First-principles data

- In1 Nb2 Ta1 (Cmmm): r²SCAN shear modulus 49.8 GPa, Young's modulus 135 GPa, Poisson ratio 0.36, ρ 10.6 g/cm³, bulk modulus 157 GPa, universal anisotropy 1.0